crystal	space group	method	remark	result	lab value
CuNb2O6 (copper niobate)	C2/m, No. 12	HSE	-	computed band gap 3.56 eV	CuNb2O6 (phase not stated): band gap 1.9 eV
IrRhW2	Pmm2, No. 25	r²SCAN	-	electronic DOS at the Fermi energy 0.64 per eV per atom	-
Zr4Co	I4/m	r²SCAN	-	local magnetic moment on Co 1.53 μ_B	-
F6KNiPb	P312, No. 149	r2SCAN+U shifted to the HSE06 gap	-	ordinary refractive index at 589 nm 1.76; refractive index n_c at 589 nm 1.50	-
Pd4ScSn3Sr2	P-4m2, No. 115	r²SCAN	-	maximum ρλ over the transport axes 54.6 ×10⁻¹⁶ Ω m²	-
CaIn2Se4	Cccm	r2SCAN+rVV10	-	avg. Bader vol. (Ca) 15.0 Å³; avg. Bader vol. (In) 18.9 Å³; avg. Bader vol. (Se) 34.0 Å³	-
BaLaBr5	C2/c	r2SCAN+rVV10	-	mean Bader charge on barium atoms 1.60 e; mean Bader charge on lanthanum atoms 2.02 e; mean Bader charge on bromine atoms -0.73 e	-
Sr3Ta6Si4O26	P-62m	r²SCAN	-	ab-plane effective electron mass 45 m₀; electron effective mass along the c axis 0.40 m₀	-
H2S2Sr	P-3m1, No. 164	r2SCAN+rVV10	-	ab-plane effective electron mass 0.61 m₀; electron effective mass along the c axis 0.66 m₀	-
brannerite-type magnesium metavanadate	-	r²SCAN	-	main component V_zz of the EFG tensor at Mg -1.88 ×10²¹ V/m²; electric field gradient asymmetry η at the magnesium nucleus 0.78; magnitude of C_Q(Mg) 9.04 MHz; highest Mg NQR frequency 2.48 MHz; main component V_zz of the EFG tensor at V 5.59 ×10²¹ V/m²; electric field gradient asymmetry η at the vanadium nucleus 0.34	-
AgCaRhY	P4mm, No. 99	r²SCAN	-	interband part of Im ε(ω) at a photon energy of 3 eV 6.7; interband part of Im ε(ω) at a photon energy of 5 eV 7.3	-
Sc4FeCu	P4/mmm	r²SCAN	-	electronic DOS at the Fermi energy 0.92 per eV per atom	-
CuSe4Sn2Sr	Cmcm, No. 63	r2SCAN+rVV10	-	main component V_zz of the EFG tensor at Sr 3.05 ×10²¹ V/m²; electric field gradient asymmetry η at the strontium nucleus 0.93; magnitude of C_Q(Sr) 22.5 MHz; highest Sr NQR frequency 3.47 MHz; main component V_zz of the EFG tensor at Cu -2.25 ×10²¹ V/m²; electric field gradient asymmetry η at the copper nucleus 0.60	-
CuSc3Te2Y3	P-62m, No. 189	r²SCAN	-	shortest Sc–Cu distance 2.73 Å; shortest Y–Cu distance 3.13 Å; shortest Sc–Te distance 3.14 Å	-
Cu7LaO12	Im-3, No. 204	r²SCAN	-	avg. Bader vol. (La) 15.5 Å³; avg. Bader vol. (Cu) 7.9 Å³; avg. Bader vol. (O) 10.2 Å³	-
AgI6Na2Nd	R3, No. 146	r2SCAN+rVV10	4f levels left out	ΔE_hull 46 meV per atom; crystal density 4.59 g/cm^3; formation energy with SOC -1.243 eV per atom	-
CaC2 (calcium carbide)	C2/m, No. 12	HSE	-	computed E_g^dir 3.83 eV; computed band gap including spin-orbit coupling 2.68 eV	-
Ag2CuPt2O6	C2/m	r2SCAN+U	-	Weiss temperature -4.2 K	-
Bi4PbTe7	P-3m1, No. 164	r2SCAN+rVV10 shifted to the HSE06 gap	-	ordinary refractive index at 589 nm 7.18; refractive index n_c at 589 nm 8.21	-
Sr2AgZnF8	P-1	r²SCAN	-	main component V_zz of the EFG tensor at Ag -10.2 ×10²¹ V/m²; electric field gradient asymmetry η at the silver nucleus 0.36; main component V_zz of the EFG tensor at Sr 0.68 ×10²¹ V/m²; electric field gradient asymmetry η at the strontium nucleus 0.98; magnitude of C_Q(Sr) 5.02 MHz; highest Sr NQR frequency 0.768 MHz	-
C9H13F6N2O2PRu	P1, No. 1	r2SCAN+rVV10	-	ΔE_hull 150 meV per atom; E_coh per atom 4.67 eV per atom; crystal density 2.24 g/cm^3	-
Na2PmS4Sm	P2/m, No. 10	r²SCAN	-	electron effective mass at 5° from c* 0.71 m₀; m_e* perpendicular to that axis 0.51 m₀	-
KSnTe4V	Pm, No. 6	HSE	HSE06 closes the semilocal gap, though in our runs on magnetic salts it nearly always widened so narrow a gap, so its electrons may have settled in another state	computed band gap 0.00 eV	-
C8H4ClF3N4	P2_12_12_1, No. 19	r2SCAN+rVV10	-	avg. Bader vol. (C) 8.3 Å³; avg. Bader vol. (H) 6.0 Å³; avg. Bader vol. (N) 14.0 Å³; avg. Bader vol. (Cl) 29.7 Å³; avg. Bader vol. (F) 15.1 Å³	-